PtAg$_{2}$Au (P4/mmm) / HSE12 / density of states N(E) averaged over approximately E$_{F}$ ± 0.4 eV 0.231 states/eV per atom
K$_{3}$AgC$_{4}$N$_{4}$ (R3c) / PET-OMat-S (machine-learned potential) / C44 4.60 GPa / Voigt-Reuss-Hill Poisson ratio ν$_{VRH}$ 0.369 / aggregate compressional wave velocity V$_{P}$ 3.364 km s⁻¹ / S-wave velocity of the polycrystalline material 1.531 km s⁻¹ / θ$_{D}$ from the mean sound velocity 185.3 K
Sr$_{4}$AsI$_{5}$ (C2/m) / DSH / calculated energy gap 3.61 eV
Ti$_{6}$Al$_{2}$P (P-62m) / PET-OMat-S (machine-learned potential) / formation energy -0.56 eV per atom
Ag$_{2}$B (Pnnm) / GGA-PBEsol (remark: doubtful: it relaxed to a cell whose proportions differ from the given one's by over 8%) / formation energy 0.76 eV per atom
BeHgZnS$_{3}$ (Imm2), +0.75% (100) biaxial strain / r²SCAN / lattice parameter a 3.717 Å / lattice constant b 3.776 Å / cell length c 16.89 Å / crystallographic density D$_{x}$ 5.201 g/cm³ / avg. NN distance r$_{NN}$ 2.285 Å / shortest Hg–X distance (X in the first shell) 2.548 Å
KBrCl$_{2}$ (R-3m) / GGA-PBEsol / ΔH$_{mix}$ relative to KBr$_{3}$ (R-3m) and KCl$_{3}$ (R-3m) -74.66 meV atom⁻¹
Fe3Al2Pb (P-6m2) / GGA-PBEsol / mean atomic volume 15.8 Å³ per atom
SrCaHf2N4 (P4mm) / vdW-DF2 / mean atomic volume 17.1 Å³ per atom
Sr$_{2}$MgSb$_{2}$ (Cmc2$_{1}$), uniaxial [001] strain of -1.6% / PET-MAD-S 1.6 (machine-learned potential) / lowest zone-center optical phonon frequency (negative if imaginary) 61.54 cm^-1
mercury selenide (HgSe) (R3m) / HSE06 / calculated energy gap 0.00 eV; vs measured: HgSe (F-43m): band gap = 0.0 eV (zero-gap material)
HfTaIn$_{4}$ (P4/mmm), +1% (001) biaxial strain / r²SCAN (remark: without LO-TO splitting) / highest Γ-point phonon frequency 168 cm^-1
CdAlSbSe (R3m), -3.6% (0001) biaxial strain / r²SCAN / lattice parameter a 4.196 Å / cell length c 21.76 Å / crystallographic density D$_{x}$ 5.107 g/cm³ / avg. NN distance r$_{NN}$ 2.527 Å / shortest Se–X distance (X in the first shell) 2.417 Å / maximum first-shell Se–neighbour separation r$_{max}$ 2.669 Å
ZnCdI4 (P2221) / GGA-PBEsol / mean atomic volume 38.8 Å³ per atom
BeZn$_{3}$TeS$_{3}$ (R3m) / PET-MAD-S 1.6 (machine-learned potential) / lowest zone-center optical phonon frequency (negative if imaginary) 82.67 cm^-1
NbRu$_{7}$ (P-6m2) / GGA-PBEsol / resistivity ρ at 300 K 13.9 μΩ cm
ZrTaAlC (P-6m2) / PET-MAD-S 1.6 (machine-learned potential) / G$_{Hill}$ 98.83 GPa / VRH-averaged elastic modulus E 239.1 GPa / ΔE relative to P63mc 8.01 meV atom⁻¹ / Voigt-Reuss-Hill Poisson ratio ν$_{VRH}$ 0.210 / aggregate compressional wave velocity V$_{P}$ 5.717 km s⁻¹ / S-wave velocity of the polycrystalline material 3.465 km s⁻¹
Ca$_{2}$Au$_{2}$CoNiP$_{4}$ (C222) / r²SCAN (remark: doubtful: two programs disagree under PBEsol) / maximum local spin moment 1.521 μ_B
In$_{4}$Au$_{4}$BiSb$_{3}$ (P-43m) / HSE06 (remark: doubtful) / density of states N(E) averaged over approximately E$_{F}$ ± 0.4 eV 0.486 states/eV per atom
wurtzite zinc oxide (P6$_{3}$mc), +1.6% (10-10) biaxial strain / LDA / strain energy per atom 3.510 meV atom⁻¹ / mean in-plane stress σ$_{∥}$ (positive = tensile) 3.282 GPa
NaSrInF$_{6}$ (P312) / PET-MAD-S 1.6 (machine-learned potential) / lowest zone-center optical phonon frequency (negative if imaginary) 63.58 cm^-1
HfZrS$_{3}$Te (Cm), +0.75% (100) biaxial strain / r2SCAN+D3(BJ) / lowest zone-center optical phonon frequency (negative if imaginary) 63.51 cm^-1
In$_{2}$GaBSbP$_{3}$ (Pmm2) / HSE06 (remark: doubtful) / electron effective mass 0.14 mₑ
RuGa$_{2}$ (Fddd) / r²SCAN / mean atomic volume 14.0 Å³ per atom